Computed values

Within r2SCAN meta-GGA, Nb2Co3NiSi6 in No. 160 is found to have a density of 5.905 g/cm³, a mean distance to the nearest neighbour of 2.312 Å, a lattice constant a of 3.820 Å, a lattice constant c of 39.38 Å and a mean distance from the Nb site to its 10 nearest neighbours of 2.756 Å.
WCl3Br in No. 12 (at 1 GPa) was studied in HSE06+D3, where its theoretical band gap equals 1.13 eV.
VMoS2Te2 in No. 160 was studied in MACE-MPA-0 (machine-learned potential) (remark: doubtful: it includes the strain energy of another functional's geometry), where its energy of formation equals -0.53 eV per atom.
Mo3WSe8 in Cm was studied in MACE-MPA-0+D3(BJ) (machine-learned potential), where its volume equals 20.3 Å³ per atom.
Within HSE06 hybrid DFT, LaGaAsBi in No. 20 is found to have a theoretical band gap of 0.00 eV.
PbRuO3 in No. 11 (at 4 GPa) was studied in DFT-LDA (remark: doubtful), where its hole mass (harmonic mean over directions) equals 1.573 m_e.
Ba2MgCd4Al3 in P-4m2 was studied in DFT (PBEsol), where its density of states within about 0.2 eV of the Fermi level equals 0.615 states/eV per atom, its shear modulus (Hill average) equals 21.13 GPa, its Young's modulus (Hill average) equals 54.90 GPa, its elastic constant C11 equals 75.50 GPa, its elastic constant C12 equals 21.56 GPa and its elastic constant C13 equals 39.85 GPa.
Within HSE12s, TlPbSbBr6 in No. 149 is found to have a theoretical band gap of 2.87 eV.
AuCd4 in No. 87 (in the AuAg4 lattice) was studied in r2SCAN+SOC, where its density of states within about 0.2 eV of the Fermi level equals 0.249 states/eV per atom.
NdSBr in No. 129 was studied in DFT (PBEsol), where its net moment equals 1.00 μB per atom.
Within DFT (PBEsol), PuIr3B2 in No. 191 (ε_biax = +1.6% in the (0001) plane) is found to have a lattice constant a of 5.708 Å, a lattice constant c of 2.859 Å, a density of 17.34 g/cm³, a mean distance to the nearest neighbour of 2.294 Å, a shortest distance from B to its first shell of neighbours of 2.181 Å and a longest distance from B to its first shell of neighbours of 2.181 Å.
WAl8 in No. 139 (ε_biax = -1% in the (001) plane) was studied in DFT (PBEsol), where its density of states within about 0.2 eV of the Fermi level equals 0.497 states/eV per atom, its energy relative to the unstrained cell equals 1.850 meV/atom and its mean in-plane stress, positive in tension equals -1.902 GPa.
MoHf2Se3Te3 in P3m1 (on the lattice of MoW2Se3Te3) was studied in r2SCAN+rVV10, where its density of states within about 0.2 eV of the Fermi level equals 0.292 states/eV per atom.
Mg2MnSe3 in No. 44 (↑↑↓) was studied in HSE06 hybrid DFT, where its theoretical band gap equals 3.19 eV.
La2Ir3RhGe4 in No. 115 (at 5 GPa) was studied in r2SCAN meta-GGA, where its change in volume equals -2.926 %.
MnFe2Ni in P4/mmm (+1.6% biaxial strain in the (001) plane, other dimensions held) was studied in HSE12s, where its theoretical band gap equals 0.00 eV.
Within HSE06 hybrid DFT, ordered BaMg0.75Cd0.25 in No. 123 is found to have a volume of 41.3 Å³ per atom.
When AgInS2 (chalcopyrite, I-42d) is measured, the density is 5 g/cm³ (low-temperature form). AgInS2 in No. 40 was studied in r2SCAN meta-GGA, where its density equals 4.822 g/cm³, its mean distance to the nearest neighbour equals 2.462 Å, its lattice constant a equals 8.280 Å, its lattice constant b equals 8.287 Å and its lattice constant c equals 11.51 Å.
GeBrF3 in Cmc21 (at 3 GPa) was studied in PET-MAD-S 1.6+D3(BJ) (machine-learned potential), where its volume equals 16.8 Å³ per atom.
YIrSi3 in I4mm was studied in HSE06 hybrid DFT, where its density of states within about 0.2 eV of the Fermi level equals 0.196 states/eV per atom.
Mg8Ag6AlIn in No. 139 was studied in PET-OMAD-S (machine-learned potential), where its elastic constant C44 equals 40.58 GPa, its Poisson's ratio (Hill average) equals 0.356, its longitudinal speed of sound in a polycrystal equals 3.918 km/s, its transverse speed of sound in a polycrystal equals 1.851 km/s and its elastic Debye temperature equals 234.8 K.
InB6As7 in No. 146 was studied in GFN1-xTB (tight binding), where its volume equals 14.4 Å³ per atom.
C4H3As3 in Pc was studied in rVV10, where its theoretical band gap equals 1.66 eV.
Co4Cu5 in I4/mmm was studied in PBEsol+DMFT, where its largest lasting moment of a d shell in the paramagnet equals 1.106 μB, its largest instantaneous moment of a d shell equals 1.666 μB and its mass enhancement of the quasiparticles equals 3.105.